Calculated properties

## orthorhombic titanium disilicide (TiSi<sub>2</sub>) (Cmcm, orthorhombic), free-standing [001] nanowire (d = 0.78 nm), modeled as a periodic Ti<sub>4</sub>Si<sub>8</sub> cell of 12 atoms
DFT-r2SCAN results
fractional coordination loss 1 − ⟨Z⟩/Z<sub>bulk</sub> of the ideal cut (neighbors within 3.1 Å): 31 %
share of atoms with fewer nearest neighbours than in the bulk (ideal cut): 92 %

## OsSi (Pm-3m), free-standing 0.81 nm diameter [100] nanowire, 12 atoms per repeat, as Os6Si6
DFT-r2SCAN results
fractional coordination loss 1 − ⟨Z⟩/Z<sub>bulk</sub> of the ideal cut (neighbors within 3.05 Å): 31 %
share of atoms with fewer nearest neighbours than in the bulk (ideal cut): 83 %